Simulation summary

Task: estimate the PBEsol on HSE06 geometries result for the complex formed by Si on the N site and a N monovacancy in beta-silicon nitride (charge +1, spin 1/2, on the N site with 3 Si at a mean 1.73 Å and the N site with 3 Si at a mean 1.74 Å, about C1 symmetry, nucleus: Si with 3 N at 1.73 Å, with the most spin).
Answer: Voronoi spin population of the atom 0.262 electrons

Task: estimate the r2SCAN+rVV10 result for a top Al atom (originally bonded to 2 O and 2 F) carrying 2 Me2amd (the surface has 2 F fewer; Me2amd = N,N'-dimethylacetamidinate) on amorphous Al₂O₃ with 7.2 F/nm² (1.11 nm² cell) (remark: crowded by its periodic images; one patch of a glass that a learned potential made; the surface is metastable, as it has a lower form).
Answer: Bader charge of the Al atom 2.56 e, summed ligand Bader charge -1.62 e, outward displacement Δz of the aluminum atom 0.71 Å, minimum Al-surface bond length 1.84 Å and CN of Al to the surface (remaining bonds, excluding ligands) 2

Q: What does PBE0-D3(BJ)//ωB97X-D3(BJ) give for the gas-phase protolysis ScCl3 + (CH3)3CNH2 → Sc((CH3)3CNH)Cl2 + HCl (remark: the same calculation in ωB97M-V missed its lab check on transition metals' reaction enthalpies)?
A: The enthalpy change from reactants to products at 298 K is 84.6 kJ/mol.

Task: estimate the r2SCAN with a full core hole result for an O atom (neighbours Zn at 2.00 Å (which has 3 O), In at 2.06 Å (5 O), In at 2.11 Å (5 O); 2.92 Å from the defect) at an O vacancy (charge 0; the missing O was bonded to 3 In and 1 Zn; nearest metals Zn at 1.8 Å, In at 1.9 Å, In at 2.1 Å, In at 2.2 Å and In at 3.6 Å) in In-Ga-Zn oxide (amorphous, 2:1:1 metal atomic ratio) (1 eV broadening, energy scale calibrated to ZnO's measured peak) (remark: not checked against measurements; a learned potential made the glass; includes a lasting rearrangement of the glass).
Answer: absolute height of the 1st of 5 peaks in the oxygen K-edge absorption spectrum 0.73 Mb, X-ray absorption cross-section σ at the 2nd of 5 O K-edge peaks 0.68 Mb, O K-edge XAS peak height (absolute cross section, 3rd of 5 peaks) 0.73 Mb, peak absorption cross section σ_peak at the oxygen K edge (4th peak out of 5) 0.43 Mb and peak absorption cross section σ_peak at the oxygen K edge (5th peak out of 5) 0.48 Mb